Task: estimate the TM result for ordered Si0.5Sn0.5 [#69].
Answer: DOS within ~0.2 eV of EF 0.088 states/eV per atom

Task: estimate the SOGGA result for Au4Cu [#139].
Answer: DOS within ~0.2 eV of EF 0.279 states/eV per atom

Q: What does r2SCAN give for TiCu2Ga [#225]?
A: The DOS within ~0.2 eV of EF is 0.387 states/eV per atom and the Fermi-surface average of vF is 5.407 10⁵ m/s.

Q: What does PBEsol give for a (110)-oriented surface of Ti3AuAl2 [#123] (4.0 Å film)?
A: The DOS within ~0.2 eV of EF is 1.833 states/eV per atom.

Task: estimate the PBEsol result for a (100)-oriented surface of WRh4Pt4 [#139] (8.2 Å film).
Answer: DOS within ~0.2 eV of EF 1.541 states/eV per atom

Q: What does HSE06 give for a (10-10)-oriented surface of Cu11Al [#189] (7.6 Å film) (remark: doubtful)?
A: The DOS within ~0.2 eV of EF is 0.270 states/eV per atom.

Task: estimate the optB86b-vdW result for the (100) surface of BaAgGaGe2 [I-4m2] (6.9 Å film).
Answer: DOS within ~0.2 eV of EF 0.447 states/eV per atom

Q: What does PBEsol give for the (100) surface of Ta2WTiC4 [I-4m2] (11.0 Å film)?
A: The DOS within ~0.2 eV of EF is 0.361 states/eV per atom.

Task: estimate the PBEsol result for a (010)-oriented surface of Fe2Pt3Al [#65] (17.5 Å film).
Answer: DOS within ~0.2 eV of EF 0.681 states/eV per atom, spin polarization P close to the Fermi level -50.48 % and largest atomic spin magnetic moment 3.119 Bohr magnetons

Q: What does HSEsol give for the (010) surface of PtSbSe [Pmn21] (20.7 Å film)?
A: The DOS within ~0.2 eV of EF is 0.393 states/eV per atom.

Q: What does TM give for a film, in (010) orientation, of HfAuN (about 10 Å thick (on the ordered crystal's own axes), with Cu for the outermost Au) (remark: doubtful)?
A: The DOS within ~0.2 eV of EF is 0.331 states/eV per atom.

Q: What does PBEsol give for LaRuCo2 [#160]?
A: The DOS within ~0.2 eV of EF is 0.934 states/eV per atom, the Fermi-surface average of vF is 2.568 10⁵ m/s, the spin polarization P close to the Fermi level is -33.68 %, the polycrystalline shear modulus in the Voigt-Reuss-Hill approximation is 44.81 GPa, the VRH-averaged elastic modulus E is 118.6 GPa and the elastic constant C11 is 252.4 GPa.

Task: estimate the vdW-DF3-opt1 result for a (100)-oriented surface of BaCaSb [#129] (9.9 Å film).
Answer: DOS within ~0.2 eV of EF 1.267 states/eV per atom

Q: What does PBEsol give for a (100)-oriented surface of HfPt2Si2 [#139] (7.9 Å film)?
A: The DOS within ~0.2 eV of EF is 0.566 states/eV per atom.

Q: What does r2SCAN give for a (11-20)-oriented surface of HfTaNb2C4 [#160] (7.9 Å film)?
A: The DOS within ~0.2 eV of EF is 0.322 states/eV per atom.

Task: estimate the OFR2 result for a (110) film of Nb5Pd4As4 (about 7 Å thick).
Answer: DOS within ~0.2 eV of EF 0.456 states/eV per atom